Calculations on YAgCuZn [F$\bar{4}$3m, no. 216] with HSE06 yield a theoretical bandgap of 0.00 eV.
With r²SCAN, we obtain for MoRu5 [Cmmm] a θ$_D$ from elastic constants of 512.7 K.
With PBEsol, we obtain for MgSrCaFeO$_6$ [F$\bar{4}$3m, no. 216] (remark: without LO-TO splitting) a maximum zone-center phonon frequency (no LO-TO splitting) of 788 cm^-1.
With OFR2, we obtain for TiPt$_2$Al$_4$ [R$\bar{3}$m, no. 166] (ε$_{biax}$ = +1.5% in the (11$\bar{2}$0) plane) a net magnetization of 0.13 Bohr magnetons per atom.